Calculated properties

With DFT-r2SCAN, we obtain for the (101̄0) surface of IrBi₆O₁₂ (#148) a surface energy γ of 0.37 J m⁻². Calculations on InCuSc₂ (#225) (face: (1 0 0)) with a learned potential, on slabs that it relaxed and DFT didn't yield an area-weighted surface energy of the Wulff shape (MLIP-relaxed slabs, no DFT relaxation) of 1.46 J m⁻², an area fraction of the dominant facet family in the Wulff shape (MLIP-relaxed slabs, no DFT relaxation) of 54 %, a Wulff shape flatness (MLIP-relaxed slabs, no DFT relaxation) of 1, an elongation of the Wulff construction from slabs optimized with a machine learning interatomic potential but not with DFT of 1, an ECS sphericity from MLFF-relaxed slabs without DFT relaxation of 0.96 and a proportion of the equilibrium habit covered by {100} faces, based on MLP-relaxed slabs without DFT re-relaxation of 1 %. With r2SCAN+rVV10, we obtain for the Ag interstitial in Cd₁₃PbLi₂Se₁₆ (#121) a volume change on inserting one Ag atom of 17.3 Å3 and a ΔM_tot of the cell on adding one Ag atom of 0.89 Bohr magnetons. With an optimally tuned hybrid with spin-orbit coupling, we obtain for RbLuO2 (R-3m) a calculated bandgap of 5.96 eV.